{"formula": "La4Ni2Ag", "sg": "Cmcm", "xc": "r2SCAN", "Drude plasma energy ħΩ_p [eV]": 2.41, "√⟨v_F²⟩ [×10⁵ m/s]": 2.86, "resistivity–mean free path product (ρλ) [×10⁻¹⁶ Ω m²]": 26.2, "min. plasma freq. [eV]": 1.96, "highest plasma frequency ωp in any direction [eV]": 2.81, "ρλ product along the best axis [×10⁻¹⁶ Ω m²]": 19.7}
{"formula": "Rh2AuZn9", "sg": "P4/mmm, tetragonal", "xc": "r2SCAN", "Drude plasma energy ħΩ_p [eV]": 5.86, "√⟨v_F²⟩ [×10⁵ m/s]": 8.27, "resistivity–mean free path product (ρλ) [×10⁻¹⁶ Ω m²]": 12.4, "min. plasma freq. [eV]": 4.41, "highest plasma frequency ωp in any direction [eV]": 6.46, "ρλ product along the best axis [×10⁻¹⁶ Ω m²]": 10.3}
{"formula": "ZrAu4", "sg": "Pnma, orthorhombic", "xc": "r2SCAN", "Drude plasma energy ħΩ_p [eV]": 3.53, "√⟨v_F²⟩ [×10⁵ m/s]": 4.89, "resistivity–mean free path product (ρλ) [×10⁻¹⁶ Ω m²]": 21.5, "min. plasma freq. [eV]": 3.09, "highest plasma frequency ωp in any direction [eV]": 4.21, "ρλ product along the best axis [×10⁻¹⁶ Ω m²]": 16.4}
{"formula": "NbV5Fe6", "sg": "Cmmm, orthorhombic", "xc": "r2SCAN", "Drude plasma energy ħΩ_p [eV]": 4.11, "√⟨v_F²⟩ [×10⁵ m/s]": 3.19, "resistivity–mean free path product (ρλ) [×10⁻¹⁶ Ω m²]": 10.1, "min. plasma freq. [eV]": 3.99, "highest plasma frequency ωp in any direction [eV]": 4.33, "ρλ product along the best axis [×10⁻¹⁶ Ω m²]": 9.45}
{"formula": "FeNiB2", "sg": "Amm2, orthorhombic", "xc": "r2SCAN", "Drude plasma energy ħΩ_p [eV]": 2.91, "√⟨v_F²⟩ [×10⁵ m/s]": 3.05, "resistivity–mean free path product (ρλ) [×10⁻¹⁶ Ω m²]": 18.9, "min. plasma freq. [eV]": 2.53, "highest plasma frequency ωp in any direction [eV]": 3.43, "ρλ product along the best axis [×10⁻¹⁶ Ω m²]": 14.2}
{"formula": "MnFeRh6", "sg": "P4/mmm, tetragonal", "xc": "r2SCAN", "Drude plasma energy ħΩ_p [eV]": 5.00, "√⟨v_F²⟩ [×10⁵ m/s]": 3.90, "resistivity–mean free path product (ρλ) [×10⁻¹⁶ Ω m²]": 8.38, "min. plasma freq. [eV]": 4.62, "highest plasma frequency ωp in any direction [eV]": 5.18, "ρλ product along the best axis [×10⁻¹⁶ Ω m²]": 8.04}
{"formula": "Ti2C", "sg": "Pbcn, orthorhombic", "xc": "r2SCAN", "Drude plasma energy ħΩ_p [eV]": 2.47, "√⟨v_F²⟩ [×10⁵ m/s]": 2.17, "resistivity–mean free path product (ρλ) [×10⁻¹⁶ Ω m²]": 18.9, "min. plasma freq. [eV]": 1.97, "highest plasma frequency ωp in any direction [eV]": 2.83, "ρλ product along the best axis [×10⁻¹⁶ Ω m²]": 15.8}
{"formula": "TaCo4Zn", "sg": "F-43m, cubic", "xc": "r2SCAN", "Drude plasma energy ħΩ_p [eV]": 3.35, "√⟨v_F²⟩ [×10⁵ m/s]": 2.26, "resistivity–mean free path product (ρλ) [×10⁻¹⁶ Ω m²]": 11.0, "spin polarization of the current [%]": 2}
{"formula": "ordered SrGa1.5Al2.5", "sg": "P-4m2, tetragonal", "xc": "r2SCAN", "Drude plasma energy ħΩ_p [eV]": 4.17, "√⟨v_F²⟩ [×10⁵ m/s]": 7.97, "resistivity–mean free path product (ρλ) [×10⁻¹⁶ Ω m²]": 24.5, "min. plasma freq. [eV]": 2.06, "highest plasma frequency ωp in any direction [eV]": 4.89, "ρλ product along the best axis [×10⁻¹⁶ Ω m²]": 18.3}
{"formula": "Ba2HfNbN4", "sg": "P4mm, tetragonal", "xc": "r2SCAN", "Drude plasma energy ħΩ_p [eV]": 2.65, "√⟨v_F²⟩ [×10⁵ m/s]": 3.02, "resistivity–mean free path product (ρλ) [×10⁻¹⁶ Ω m²]": 23.3, "min. plasma freq. [eV]": 2.21, "highest plasma frequency ωp in any direction [eV]": 2.84, "ρλ product along the best axis [×10⁻¹⁶ Ω m²]": 20.8}
{"formula": "Sc2AgAl8", "sg": "P4/mmm, tetragonal", "xc": "r2SCAN", "Drude plasma energy ħΩ_p [eV]": 4.45, "√⟨v_F²⟩ [×10⁵ m/s]": 5.97, "resistivity–mean free path product (ρλ) [×10⁻¹⁶ Ω m²]": 17.0, "min. plasma freq. [eV]": 3.17, "highest plasma frequency ωp in any direction [eV]": 4.97, "ρλ product along the best axis [×10⁻¹⁶ Ω m²]": 14.6}
{"formula": "Ce2MgCu2", "sg": "P4/mbm, tetragonal", "xc": "r2SCAN", "Drude plasma energy ħΩ_p [eV]": 2.21, "√⟨v_F²⟩ [×10⁵ m/s]": 2.12, "resistivity–mean free path product (ρλ) [×10⁻¹⁶ Ω m²]": 24.8, "min. plasma freq. [eV]": 2.20, "highest plasma frequency ωp in any direction [eV]": 2.23, "ρλ product along the best axis [×10⁻¹⁶ Ω m²]": 24.4}
{"formula": "Y3Mg3RhPd2", "sg": "P-62m, hexagonal", "xc": "r2SCAN", "Drude plasma energy ħΩ_p [eV]": 3.13, "√⟨v_F²⟩ [×10⁵ m/s]": 3.66, "resistivity–mean free path product (ρλ) [×10⁻¹⁶ Ω m²]": 19.9, "min. plasma freq. [eV]": 2.70, "highest plasma frequency ωp in any direction [eV]": 3.85, "ρλ product along the best axis [×10⁻¹⁶ Ω m²]": 11.9}
{"formula": "La3Rh8Pd", "sg": "R-3m, rhombohedral", "xc": "r2SCAN", "Drude plasma energy ħΩ_p [eV]": 3.65, "√⟨v_F²⟩ [×10⁵ m/s]": 3.30, "resistivity–mean free path product (ρλ) [×10⁻¹⁶ Ω m²]": 13.1, "min. plasma freq. [eV]": 2.58, "highest plasma frequency ωp in any direction [eV]": 4.09, "ρλ product along the best axis [×10⁻¹⁶ Ω m²]": 10.7}
{"formula": "TiNiPd6", "sg": "P4/mmm, tetragonal", "xc": "r2SCAN", "Drude plasma energy ħΩ_p [eV]": 3.18, "√⟨v_F²⟩ [×10⁵ m/s]": 2.89, "resistivity–mean free path product (ρλ) [×10⁻¹⁶ Ω m²]": 16.5, "min. plasma freq. [eV]": 2.88, "highest plasma frequency ωp in any direction [eV]": 3.71, "ρλ product along the best axis [×10⁻¹⁶ Ω m²]": 12.4}
{"formula": "Ni3RhCu", "sg": "P21/m, monoclinic", "xc": "r2SCAN", "Drude plasma energy ħΩ_p [eV]": 4.24, "√⟨v_F²⟩ [×10⁵ m/s]": 2.90, "resistivity–mean free path product (ρλ) [×10⁻¹⁶ Ω m²]": 10.9, "min. plasma freq. [eV]": 4.08, "highest plasma frequency ωp in any direction [eV]": 4.40, "ρλ product along the best axis [×10⁻¹⁶ Ω m²]": 9.68}
{"formula": "D022 TaNi3", "xc": "r2SCAN", "Drude plasma energy ħΩ_p [eV]": 4.34, "√⟨v_F²⟩ [×10⁵ m/s]": 4.87, "resistivity–mean free path product (ρλ) [×10⁻¹⁶ Ω m²]": 13.4, "min. plasma freq. [eV]": 4.04, "highest plasma frequency ωp in any direction [eV]": 4.49, "ρλ product along the best axis [×10⁻¹⁶ Ω m²]": 12.8}
{"formula": "Sr2Zn4Ga3Ge", "sg": "P-4m2, tetragonal", "xc": "r2SCAN", "Drude plasma energy ħΩ_p [eV]": 5.44, "√⟨v_F²⟩ [×10⁵ m/s]": 8.27, "resistivity–mean free path product (ρλ) [×10⁻¹⁶ Ω m²]": 14.3, "min. plasma freq. [eV]": 4.06, "highest plasma frequency ωp in any direction [eV]": 6.01, "ρλ product along the best axis [×10⁻¹⁶ Ω m²]": 11.7}
{"formula": "LaNiRh", "sg": "Imma, orthorhombic", "xc": "r2SCAN", "Drude plasma energy ħΩ_p [eV]": 3.38, "√⟨v_F²⟩ [×10⁵ m/s]": 3.40, "resistivity–mean free path product (ρλ) [×10⁻¹⁶ Ω m²]": 15.2, "min. plasma freq. [eV]": 2.97, "highest plasma frequency ωp in any direction [eV]": 3.72, "ρλ product along the best axis [×10⁻¹⁶ Ω m²]": 13.0}
{"formula": "ordered NiGa0.75Al0.25", "sg": "R3, rhombohedral", "xc": "r2SCAN", "Drude plasma energy ħΩ_p [eV]": 3.14, "√⟨v_F²⟩ [×10⁵ m/s]": 3.82, "resistivity–mean free path product (ρλ) [×10⁻¹⁶ Ω m²]": 19.8, "min. plasma freq. [eV]": 3.07, "highest plasma frequency ωp in any direction [eV]": 3.17, "ρλ product along the best axis [×10⁻¹⁶ Ω m²]": 19.4}
{"formula": "RuIr5Ga6", "sg": "Immm, orthorhombic", "xc": "r2SCAN", "Drude plasma energy ħΩ_p [eV]": 5.29, "√⟨v_F²⟩ [×10⁵ m/s]": 10.1, "resistivity–mean free path product (ρλ) [×10⁻¹⁶ Ω m²]": 19.0, "min. plasma freq. [eV]": 5.15, "highest plasma frequency ωp in any direction [eV]": 5.39, "ρλ product along the best axis [×10⁻¹⁶ Ω m²]": 18.3}
{"formula": "Ba2CuS3", "sg": "Immm, orthorhombic", "xc": "r2SCAN+rVV10", "Drude plasma energy ħΩ_p [eV]": 2.32, "√⟨v_F²⟩ [×10⁵ m/s]": 7.01, "resistivity–mean free path product (ρλ) [×10⁻¹⁶ Ω m²]": 63.7, "min. plasma freq. [eV]": 0.26, "highest plasma frequency ωp in any direction [eV]": 4.00, "ρλ product along the best axis [×10⁻¹⁶ Ω m²]": 21.5}
{"formula": "CrFeB", "sg": "Pnma, orthorhombic", "xc": "r2SCAN", "Drude plasma energy ħΩ_p [eV]": 2.65, "√⟨v_F²⟩ [×10⁵ m/s]": 2.34, "resistivity–mean free path product (ρλ) [×10⁻¹⁶ Ω m²]": 18.0, "min. plasma freq. [eV]": 2.44, "highest plasma frequency ωp in any direction [eV]": 2.86, "ρλ product along the best axis [×10⁻¹⁶ Ω m²]": 15.3}
{"formula": "Ti6InAl5", "sg": "Immm, orthorhombic", "xc": "r2SCAN", "Drude plasma energy ħΩ_p [eV]": 3.54, "√⟨v_F²⟩ [×10⁵ m/s]": 3.34, "resistivity–mean free path product (ρλ) [×10⁻¹⁶ Ω m²]": 13.9, "min. plasma freq. [eV]": 2.64, "highest plasma frequency ωp in any direction [eV]": 4.04, "ρλ product along the best axis [×10⁻¹⁶ Ω m²]": 10.9}